Computed values

Calculations on La3MnAlSe7 (P6_3, No. 173) with r²SCAN+rVV10 yield a shear modulus of 25.8 GPa, a Young's modulus of 66.8 GPa, a Poisson ratio of 0.29, a density of 5.68 g/cm³, a hydrostatic bulk modulus of 53.6 GPa and a universal anisotropy index of 1.1.
Calculations on MgCuP (P6_3mc, No. 186) with r²SCAN yield a bulk over shear modulus of 2.13, a longitudinal sound speed of 5.95 km/s, a transverse sound speed of 3.20 km/s, a mean sound speed of 3.57 km/s, a Debye temperature of 432 K and a minimum lattice thermal conductivity of 1.1 W/(m K).
With HSE, we obtain for BPN3H9 (P2_1/c, No. 14) a computed least direct gap of 6.62 eV and a computed band gap with spin-orbit coupling of 6.62 eV.
Calculations on NbNi4Ag (F-43m, No. 216) with r²SCAN yield a plasma frequency of 2.23 eV, a rms Fermi velocity of 2.25 ×10⁵ m/s and a resistivity times mean free path of 24.2 ×10⁻¹⁶ Ω m².
Calculations on La2MgCo9 (R3m, No. 160) with r²SCAN yield an electrons per atom (filled shells, La 5d) of 2.8, a band centre from the Fermi level (filled shells, La 5d) of -2.77 eV, an electrons per atom (filled shells, La 4f) of 0.2, a band centre from the Fermi level (filled shells, La 4f) of -1.84 eV, an electrons per atom (filled shells, Co 3d) of 7.8 and a band centre from the Fermi level (filled shells, Co 3d) of -2.50 eV.
Calculations on C2H6O6Zn (P2_1/c, No. 14) with r²SCAN+rVV10 yield a nearest neighbours (H–O) of 0.98 Å, a nearest neighbours (H–C) of 1.10 Å, a nearest neighbours (C–O) of 1.25 Å and a nearest neighbours (Zn–O) of 2.04 Å.
With r²SCAN, we obtain for SrMg5In6 (Cmmm, No. 65) a bulk modulus of 42 GPa.
With r²SCAN, we obtain for CaIrPN (P4/nmm) an absorption of a small sphere in water (400 to 700 nm) of 8.2 μm²/μm³ and an absorption of a small sphere in water (700 to 1350 nm) of 7.4 μm²/μm³.
With r²SCAN, we obtain for Cr3Mn (Immm, No. 71) an electrons per atom (filled shells, Cr 3d) of 5.0, a band centre from the Fermi level (filled shells, Cr 3d) of -2.66 eV, an electrons per atom (filled shells, Mn 3d) of 5.6 and a band centre from the Fermi level (filled shells, Mn 3d) of -3.51 eV.
With r²SCAN, we obtain for Sc2Co (I4/mcm) a unscreened plasma energy of free electrons of 2.42 eV, a least unscreened plasma energy over polarisations of 1.61 eV, a lowest plasmon of 14.43 eV, a plasmonic quality −ε1/ε2 at 633 nm of 0.02, a sunlight absorbed by an opaque piece of 44 % and a daylight through a 10 nm film of 24 %.
Calculations on LaRhIrSi2 (I-4m2, No. 119) with r²SCAN yield a unscreened plasma energy of free electrons of 4.05 eV, a least unscreened plasma energy over polarisations of 3.26 eV, a lowest plasmon of 15.17 eV, a sunlight absorbed by an opaque piece of 48 %, a daylight through a 10 nm film of 31 % and a width of hyperbolic range of 0.00 eV.
Calculations on Ca3IrCu (Pmmn) with r²SCAN yield a mean Bader charge (Ca) of 1.25 e, a mean Bader charge (Ir) of -2.44 e and a mean Bader charge (Cu) of -1.32 e.
Calculations on cubic perovskite lead manganite with r²SCAN+U yield a states at Fermi level with spin-orbit coupling of 0.34 per eV per atom.
Calculations on BaPd2P4 (I4/mmm, No. 139) with r²SCAN yield a bulk modulus of 96 GPa.
With r²SCAN+rVV10, we obtain for C8H19NO8 (P-1, No. 2) a field gradient Vzz (N) of 2.54 ×10²¹ V/m², a field gradient's asymmetry (N) of 0.78, a quadrupole coupling size (N) of 1.25 MHz and a highest NQR line (N) of 1.18 MHz.
With r²SCAN, we obtain for Zr5InSb3 (P63/mcm) a reflectance (450 nm) of 44 %, a reflectance (550 nm) of 50 %, a reflectance (633 nm) of 56 % and a reflectance (650 nm) of 56 %.
Calculations on Tl4PbPu3O12 (Im-3m, No. 229) with r²SCAN yield an electron density of states mass of 11 m_e, an effective density of conduction states at 300 K of 8.7e+20 per cm³, a distance to the next conduction band of its spin of 0.00 eV, a distance to the conduction bottom of the other spin of 1.10 eV, a hole mass of 1.6 m_e and a hole density of states mass of 1.4 m_e.
With r²SCAN, we obtain for Sr3MgIrO6 (R-3c) a net magnetic moment of 0.09 μB per atom.
Calculations on Pb2EuI6 (R-3m, No. 166) with r²SCAN+rVV10 yield a site moments (Eu) of 6.93 μB.
With r²SCAN+rVV10, we obtain for K2CuNbSe4 (Fddd, No. 70) a mean electron effective mass of 1.60 electron masses.
Calculations on BaNb2V2O11 (R-3m, No. 166) with r²SCAN yield an electrons per atom (filled shells, Ba 5p) of 5.9, a band centre from the valence band top (filled shells, Ba 5p) of -10.30 eV, an electrons per atom (filled shells, Nb 4d) of 2.4, a band centre from the valence band top (filled shells, Nb 4d) of -3.77 eV, an electrons per atom (filled shells, V 3d) of 2.9 and a band centre from the valence band top (filled shells, V 3d) of -3.05 eV.
Calculations on Mg2SnNb2O8 (C2/c, No. 15) with r²SCAN yield a field gradient Vzz (Nb) of 9.32 ×10²¹ V/m², a field gradient's asymmetry (Nb) of 0.71, a quadrupole coupling size (Nb) of 72.1 MHz and a highest NQR line (Nb) of 11.5 MHz.
With r²SCAN+SOC, we obtain for LiTlO (R-3m, No. 166) a r2SCAN gap with the coupling of 1.81 eV.
Calculations on NbV3Mo4 (P4/mmm, No. 123) with r²SCAN yield a bulk modulus of 233 GPa.